Calculated properties

| crystal | space group | system | theory | result |
|---|---|---|---|---|
| (010)-oriented As₅In₆Sb surface | Cm, monoclinic | 6.5-Å-thick slab | GGA-PBEsol | mean distance to the nearest neighbour 2.643 Å; distance between the film's outermost nuclei 4.855 Å; shortest distance between two atoms 2.611 Å |
| (001)-oriented Al₂Cu₃ surface | C2/m, monoclinic | 4.3-Å-thick slab | GGA-PBE | mean distance to the nearest neighbour 2.493 Å; distance between the film's outermost nuclei 2.887 Å; shortest distance between two atoms 2.489 Å |
| (11-20)-oriented AsBInP surface | P3m1, trigonal | 3.7-Å-thick slab | GGA-PBEsol | mean distance to the nearest neighbour 2.065 Å; distance between the film's outermost nuclei 2.606 Å; shortest distance between two atoms 1.893 Å |
| (100)-oriented BCsNa₂O₃ surface | Pmmn, orthorhombic | 14.7-Å-thick slab | GGA-PBE | mean distance to the nearest neighbour 1.897 Å; distance between the film's outermost nuclei 13.61 Å; shortest distance between two atoms 1.378 Å |
| Ta2VC3 | C2/c | (010) surface, 9.3 Å film | GGA-PBEsol | mean distance to the nearest neighbour 2.106 Å; distance between the film's outermost nuclei 7.781 Å; shortest distance between two atoms 1.998 Å |
| (001)-oriented AsCo₂Ga surface | P2₁, monoclinic | 9.4-Å-thick slab | GGA-PBE | mean distance to the nearest neighbour 2.347 Å; distance between the film's outermost nuclei 7.970 Å; shortest distance between two atoms 2.306 Å |
| YN | - | (001) film, about 7 Å thick, with Sc for the outermost Y | GGA-PBEsol | mean distance to the nearest neighbour 2.236 Å; height between the outermost atoms 4.540 Å; distance from a replaced site to the nearest atom of the rest of the film 2.202 Å |
| (001)-oriented β-F₂Sn surface | - | 16.5-Å-thick slab | GGA-PBEsol | mean distance to the nearest neighbour 2.078 Å; distance between the film's outermost nuclei 16.52 Å; shortest distance between two atoms 2.073 Å |
| CoPd | R-3m | (10-10) surface, 3.9 Å film | GGA-PBE | mean distance to the nearest neighbour 2.496 Å; distance between the film's outermost nuclei 2.923 Å; shortest distance between two atoms 2.341 Å |
| (11-20)-oriented CSi₇ surface | P3m1, trigonal | 9.1-Å-thick slab | GGA-PBEsol | mean distance to the nearest neighbour 2.156 Å; distance between the film's outermost nuclei 8.109 Å; shortest distance between two atoms 1.795 Å |
| Br₄Cl₄Ta₃ | - | free-standing 2D crystal | GGA-PBEsol | mean distance to the nearest neighbour 2.509 Å; height between the outermost atoms 3.624 Å; lattice constant a 6.826 Å; lattice constant b 6.855 Å; mean distance from Br to its 2 nearest neighbours 2.648 Å; mean distance from Cl to its 2 nearest neighbours 2.445 Å |
| (100)-oriented AsGa₂P surface | Pmn2₁, orthorhombic | 7.9-Å-thick slab | GGA-PBE | mean distance to the nearest neighbour 2.376 Å; distance between the film's outermost nuclei 6.553 Å; shortest distance between two atoms 2.324 Å |
| (100)-oriented GePd₂Sn surface | Pmn2₁, orthorhombic | 5.3-Å-thick slab | LDA | mean distance to the nearest neighbour 2.493 Å; distance between the film's outermost nuclei 3.590 Å; shortest distance between two atoms 2.429 Å |
| TaVO5 | P21/m | (010) surface, 5.6 Å film | GGA-PBE | mean distance to the nearest neighbour 1.766 Å; distance between the film's outermost nuclei 5.523 Å; shortest distance between two atoms 1.583 Å |
| (11-20)-oriented rhombohedral Sb surface | R-3m, rhombohedral | 10.9-Å-thick slab | GGA-PBE | mean distance to the nearest neighbour 2.854 Å; distance between the film's outermost nuclei 8.442 Å; shortest distance between two atoms 2.759 Å |
| (100)-oriented Ag₂PrSi₂ surface | I4/mmm, tetragonal | 4.2-Å-thick slab | GGA-PBE | mean distance to the nearest neighbour 2.571 Å; distance between the film's outermost nuclei 2.224 Å; shortest distance between two atoms 2.363 Å |
| AlBNSb | P3m1 | (11-20) surface, 6.8 Å film | r²SCAN | mean distance to the nearest neighbour 1.775 Å; distance between the film's outermost nuclei 6.317 Å; shortest distance between two atoms 1.411 Å |
| (001)-oriented Co₂P surface | Pnma, orthorhombic | 9.8-Å-thick slab | GGA-PBEsol | mean distance to the nearest neighbour 2.170 Å; distance between the film's outermost nuclei 8.312 Å; shortest distance between two atoms 2.126 Å |
| (101)-oriented phi-AgIn₂ surface | - | 11.1-Å-thick slab | GGA-PBE | mean distance to the nearest neighbour 2.922 Å; distance between the film's outermost nuclei 9.831 Å; shortest distance between two atoms 2.884 Å |
| (010)-oriented NiPdSi surface | Amm2, orthorhombic | 11.2-Å-thick slab | GGA-PBEsol | mean distance to the nearest neighbour 2.319 Å; distance between the film's outermost nuclei 9.265 Å; shortest distance between two atoms 2.231 Å |
| (110)-oriented LaN₂OTa surface | Fmmm, orthorhombic | 5.6-Å-thick slab | GGA-PBEsol | mean distance to the nearest neighbour 2.029 Å; distance between the film's outermost nuclei 4.779 Å; shortest distance between two atoms 1.858 Å |
| (110)-oriented cristobalite-like GeSe₂ surface | I-42d, tetragonal | 8.1-Å-thick slab | GGA-PBEsol | mean distance to the nearest neighbour 2.298 Å; distance between the film's outermost nuclei 8.004 Å; shortest distance between two atoms 2.165 Å |
| (101)-oriented AuTl₂ surface | I4/mcm, tetragonal | 4.5-Å-thick slab | GGA-PBE | mean distance to the nearest neighbour 2.846 Å; distance between the film's outermost nuclei 4.040 Å; shortest distance between two atoms 2.748 Å |
| MoSTe | Cm, monoclinic | free-standing 2D crystal, thickness of 3 layers | rVV10 | mean distance to the nearest neighbour 2.536 Å; height between the outermost atoms 17.60 Å; mean spacing of the layers 6.869 Å |